Calculated properties

[DFT (r2SCAN)] Co-Ir compound CoIr (space group No. 141): bulk modulus B = 266 GPa